## CH₃C(CH)(O)O on Ru(10-11)
rev-vdW-DF2 results
shortest C–Ru bond length between adsorbate and surface: 2.08 Å
shortest O–Ru bond length between adsorbate and surface: 2.08 Å
intramolecular C–H bond length of the adsorbed species: 1.10 Å
largest C-C bond length inside the adsorbate: 1.54 Å
intramolecular C–O bond length of the adsorbed species: 1.44 Å